interstitial O near the interface of Al2O3 on cation-terminated In0.5Ga0.5As(001), 9.0 Å into the In0.5Ga0.5As from interface 2, the lower cation-terminated (001) face of In0.5Ga0.5As against Al2O3, bonded to 1 As + 1 Ga at charge 0, bonded to 2 Ga + 2 In at charge -2 by r²SCAN (remark: one site in one model; one charge is only metastable; its depth differs with its charge; the same calculation in HSE06 missed its lab check) → transition level above valence band of In0.5Ga0.5As (0/-2) 0.80 eV
gallium vacancy in the vicinity of the interface between a pseudomorphic In0.5Ga0.5As layer and InP(001), 8.1 Å into the In0.5Ga0.5As from interface 1, at a site bonded to 4 As by r²SCAN (remark: one site in one model; a metastable level in HSE06; the defect moves or rebonds away from this site; a broken-symmetry spin state; the same calculation in HSE06 missed its lab check) → transition level above valence band of In0.5Ga0.5As (0/-1) 0.19 eV